Simulation summary

[r²SCAN+rVV10] LaBiSe (I4/mmm): mean Bader charge (La) = 1.73 e, mean Bader charge (Bi) = -0.45 e, mean Bader charge (Se) = -1.28 e